Calculated properties

| compound | case | functional | remark | initial-state Zn 1s binding-energy shift (relative to its element's mean in the defect-free film) [eV] | initial-state Zn 1s binding-energy shift (relative to the same atom without the defect) [eV] |
|---|---|---|---|---|---|
| low-density non-crystalline InGaZnO4 (mass density 5.53 g/cm³) | Zn atom (neighbours O at 1.92, 2.08, 2.11, 2.12 and 2.17 Å; nearest metal Ga at 2.90 Å; 2.27 Å from the defect) at interstitial H (charge +1; as a hydroxyl; nearest metals Zn at 2.3 Å, Zn at 2.4 Å, In at 2.5 Å, Ga at 2.7 Å and Ga at 3.4 Å) | r²SCAN | not checked against measurements; a learned potential made the glass; without the cell's charged background, about 0.2 eV higher per unit of positive charge; with the core hole its sign may differ | 0.07 | 0.43 |